First-principles data

NaScP₂S₆ (P3̄1c, no. 163) by r²SCAN => shear modulus G 12 GPa, E-modulus 30 GPa
Ti₂Ni (Fd3̄m, no. 227) by r²SCAN => shear modulus G 51 GPa, E-modulus 137 GPa